Simulation summary

According to DFT (PBEsol), the (11-20) surface of CdSiCTe (P3m1) (3.9 Å film) has an avg. NN distance rNN of 2.025 Å, a slab thickness d between the centres of the outermost atoms of 2.096 Å and a closest atom–atom distance of 1.732 Å.
According to DFT (PBE), the (100) facet of In2GaTe3 (No. 71) (thickness t = 4.3 Å) has an avg. NN distance rNN of 2.884 Å, a slab thickness d between the centres of the outermost atoms of 3.025 Å and a closest atom–atom distance of 2.834 Å.
According to DFT (PBE), the (11-20) facet of ordered InP0.5Sb0.5 (No. 156) (thickness t = 8.9 Å) has an avg. NN distance rNN of 2.624 Å, a slab thickness d between the centres of the outermost atoms of 7.719 Å and a closest atom–atom distance of 2.527 Å.
According to DFT (PBEsol), the (11-20) surface of Tl2VCS (P-6m2) (3.5 Å film) has an avg. NN distance rNN of 2.281 Å, a slab thickness d between the centres of the outermost atoms of 2.075 Å and a closest atom–atom distance of 1.804 Å.
According to DFT (PBEsol), a (100)-oriented slab of lithium vanadium oxyfluoride (Li2VO2F) (approximately 9 Å thick, indexed in the ordered unit cell, with Mn on the outermost V sites) has an avg. NN distance rNN of 1.912 Å, a vertical distance between the top and bottom atoms of 7.333 Å and a nearest-neighbor distance between a substituted site and the rest of the film of 1.737 Å.
At the DFT (PBE) level, the (010) facet of PtNiSn2 (No. 58) (thickness t = 7.1 Å) shows an avg. NN distance rNN of 2.615 Å, a slab thickness d between the centres of the outermost atoms of 5.427 Å and a closest atom–atom distance of 2.610 Å.
At the DFT (PBE) level, the (0001) facet of GaAlO3 (No. 148) (thickness t = 13.4 Å) shows an avg. NN distance rNN of 1.880 Å, a slab thickness d between the centres of the outermost atoms of 11.46 Å and a closest atom–atom distance of 1.793 Å.
According to DFT (PBE), the (11-20) facet of ordered Zr0.5Ti0.5N (No. 166) (thickness t = 7.8 Å) has an avg. NN distance rNN of 2.093 Å, a slab thickness d between the centres of the outermost atoms of 6.355 Å and a closest atom–atom distance of 1.965 Å.
According to DFT (LDA), the (10-10) facet of LiAuSn2 (No. 164) (thickness t = 3.7 Å) has an avg. NN distance rNN of 2.623 Å, a slab thickness d between the centres of the outermost atoms of 1.548 Å and a closest atom–atom distance of 2.620 Å.
At the DFT (PBE) level, the (111) surface of Al3Zn (Pm-3m) (11.6 Å film) shows an avg. NN distance rNN of 2.836 Å, a slab thickness d between the centres of the outermost atoms of 9.395 Å and a closest atom–atom distance of 2.824 Å.
At the DFT (PBEsol) level, the (010) surface of Sb4Se3Te3 (C2/m) (6.2 Å film) shows an avg. NN distance rNN of 2.748 Å, a slab thickness d between the centres of the outermost atoms of 4.443 Å and a closest atom–atom distance of 2.587 Å.
At the DFT (PBE) level, a (0001) film of Si3N4 (about 7 Å thick, with Sb for the outermost N) shows an avg. NN distance rNN of 1.805 Å, a vertical distance between the top and bottom atoms of 8.659 Å and a nearest-neighbor distance between a substituted site and the rest of the film of 2.941 Å.
At the DFT (PBE) level, the (11-20) facet of K4ZnP2 (No. 166) (thickness t = 11.3 Å) shows an avg. NN distance rNN of 2.784 Å, a slab thickness d between the centres of the outermost atoms of 8.649 Å and a closest atom–atom distance of 2.222 Å.
According to DFT (PBEsol), the (001) facet of AlW2 (No. 69) (thickness t = 19.6 Å) has an avg. NN distance rNN of 2.660 Å, a slab thickness d between the centres of the outermost atoms of 17.29 Å and a closest atom–atom distance of 2.631 Å.
According to DFT (PBEsol), the (11-20) facet of PtTe (No. 166) (thickness t = 4.0 Å) has an avg. NN distance rNN of 2.484 Å, a slab thickness d between the centres of the outermost atoms of 2.145 Å and a closest atom–atom distance of 2.484 Å.
According to DFT (PBEsol), the (110) surface of B2 CoFe (Pm-3m) (5.9 Å film) has an avg. NN distance rNN of 2.398 Å, a slab thickness d between the centres of the outermost atoms of 4.008 Å and a closest atom–atom distance of 2.361 Å.
According to DFT (PBE), the (100) surface of Au5Ag (C2/m) (21.5 Å film) has an avg. NN distance rNN of 2.918 Å, a slab thickness d between the centres of the outermost atoms of 19.19 Å and a closest atom–atom distance of 2.905 Å.
According to DFT (PBEsol), the (11-20) facet of ordered Mg0.5Cd0.25Zn0.25S (No. 166) (thickness t = 7.4 Å) has an avg. NN distance rNN of 2.406 Å, a slab thickness d between the centres of the outermost atoms of 5.869 Å and a closest atom–atom distance of 2.268 Å.
At the rev-vdW-DF2 level, a 2D sheet of ordered Sn0.5Ge0.5S0.75Te0.25 (No. 6) (1L) shows an avg. NN distance rNN of 2.563 Å, a vertical distance between the top and bottom atoms of 8.024 Å, a cell parameter a of 3.943 Å and a b of 4.695 Å.
At the DFT (PBEsol) level, the (110) facet of CoPt3Ni2 (No. 123) (thickness t = 3.8 Å) shows an avg. NN distance rNN of 2.496 Å, a slab thickness d between the centres of the outermost atoms of 1.856 Å and a closest atom–atom distance of 2.434 Å.
According to DFT (PBE), the (001) facet of CrB-type nickel monoboride (thickness t = 4.5 Å) has an avg. NN distance rNN of 1.932 Å, a slab thickness d between the centres of the outermost atoms of 2.861 Å and a closest atom–atom distance of 1.790 Å.
According to DFT (PBEsol), the (001) surface of NiAs2 (C2/c) (10.5 Å film) has an avg. NN distance rNN of 2.276 Å, a slab thickness d between the centres of the outermost atoms of 9.286 Å and a closest atom–atom distance of 2.232 Å.
At the DFT (PBEsol) level, the (101) facet of L10 PdPt (No. 123) (thickness t = 9.0 Å) shows an avg. NN distance rNN of 2.721 Å, a slab thickness d between the centres of the outermost atoms of 6.822 Å and a closest atom–atom distance of 2.702 Å.
According to PBE+D3(BJ), a 2D sheet of ordered InSe0.625S0.375 (No. 8) (2-layer slab) has an avg. NN distance rNN of 2.586 Å, a vertical distance between the top and bottom atoms of 13.72 Å and an average interlayer spacing of 8.251 Å.
According to DFT (PBE), the (11-20) surface of Sc3InN4 (R-3m) (8.1 Å film) has an avg. NN distance rNN of 2.152 Å, a slab thickness d between the centres of the outermost atoms of 6.627 Å and a closest atom–atom distance of 2.054 Å.
At the DFT (PBE) level, the (111) surface of Ag (Fm-3m) (9.6 Å film) shows an avg. NN distance rNN of 2.916 Å, a slab thickness d between the centres of the outermost atoms of 7.139 Å and a closest atom–atom distance of 2.916 Å.
According to DFT (PBEsol), the (100) facet of orthorhombic platinum silicide (thickness t = 5.6 Å) has an avg. NN distance rNN of 2.371 Å, a slab thickness d between the centres of the outermost atoms of 4.527 Å and a closest atom–atom distance of 2.357 Å.
According to DFT (PBE), a sheet of Ga6TeSe2S3 has an avg. NN distance rNN of 2.458 Å, a vertical distance between the top and bottom atoms of 4.938 Å, a cell parameter a of 6.553 Å, an average nearest-neighbor distance around Se (CN = 3) of 2.472 Å and an average nearest-neighbor distance around Te (CN = 3) of 2.650 Å.
At the DFT (PBE) level, the (100) facet of orthorhombic magnesium silicon nitride (No. 33) (thickness t = 8.0 Å) shows an avg. NN distance rNN of 1.772 Å, a slab thickness d between the centres of the outermost atoms of 6.392 Å and a closest atom–atom distance of 1.651 Å.
At the DFT (LDA) level, the (11-20) facet of ordered Mg0.5Cd0.5S (No. 156) (thickness t = 4.0 Å) shows an avg. NN distance rNN of 2.368 Å, a slab thickness d between the centres of the outermost atoms of 2.449 Å and a closest atom–atom distance of 2.347 Å.
According to DFT (PBE), the (110) surface of CdCu2 (I4/mmm) (8.7 Å film) has an avg. NN distance rNN of 2.564 Å, a slab thickness d between the centres of the outermost atoms of 6.891 Å and a closest atom–atom distance of 2.466 Å.
According to DFT (PBE), the (10-11) surface of rhombohedral Bi (R-3m) (18.9 Å film) has an avg. NN distance rNN of 3.126 Å, a slab thickness d between the centres of the outermost atoms of 17.20 Å and a closest atom–atom distance of 3.125 Å.